First-principles data

Crystal	Case	Theory	Remark	Result
non-crystalline Zn2SiO4	reaction Si-O + NH3 → Si-NH2 + H-O of one molecule with one Si-O bond, at one 1.61 Å bond picked as typical, with the attacked Si bonded to 4 O, and the leaving O to 1 Si and 2 Zn at angles of 108° and 143° to the bond	r2SCAN+rVV10	a learned potential made the glass; other bonds change too	ΔZPE of the pre-reaction complex (vs. free molecule + bare glass) 0.17 eV
amorphous Si2N2O	reaction Si-N + HCl → Si-Cl + H-N of one molecule with one Si-N bond, at one 1.72 Å bond picked for a low transition state, with the attacked Si bonded to 1 O and 3 N, and the leaving N to 3 Si at angles of 87° and 122° to the bond	r2SCAN+rVV10	a learned potential made the glass	ΔZPE of the pre-reaction complex (vs. free molecule + bare glass) 0.07 eV
non-crystalline Hf2Si2O5N2	reaction Hf-N + HCl → Hf-Cl + H-N of one molecule with one Hf-N bond, at one 2.12 Å bond picked for a low transition state, with the attacked Hf bonded to 3 O and 2 N, and the leaving N to 1 Si and 2 Hf at angles of 99° and 135° to the bond	r2SCAN+rVV10	a learned potential made the glass	ΔZPE of the pre-reaction complex (vs. free molecule + bare glass) 0.07 eV
borophosphosilicate glass (Si28B6P4O75, B:P:Si = 3:2:14)	reaction P-O + HBr → P-Br + H-O of one molecule with one P-O bond, at one 1.56 Å bond picked as typical, with the attacked P bonded to 4 O, and the leaving O to 1 P and 1 Si at an angle of 143° to the bond	r2SCAN+rVV10	the glass is a bond-switching model; includes a lasting rearrangement of the glass	ΔZPE of the pre-reaction complex (vs. free molecule + bare glass) 0.05 eV
p-OSG (SiCOH) with 2 CH3 per 3 Si (cell composition Si27C18O45H54)	reaction Si-CH3 + HBr → Si-Br + CH4 of one molecule with one Si-CH3 bond, at one 1.84 Å bond picked for a low transition state, with the attacked Si bonded to 3 O and 1 C, and the leaving C to 3 H and 1 Si at angles of 111°, 111° and 112° to the bond	r2SCAN+rVV10	the glass is a bond-switching model	ΔZPE of the pre-reaction complex (vs. free molecule + bare glass) 0.04 eV; transition-state ΔZPE with respect to the free molecule and the bare glass 0.08 eV; vibrational zero-point term in the reaction energy (starting from the free molecule and the gas-free glass, ending with the by-product as free gas) 0.08 eV